First-principles data

- monoclinic KBaN2H3 [P21/m]: vdW-DF3-opt2 net magnetic moment μ 0.0 μB per atom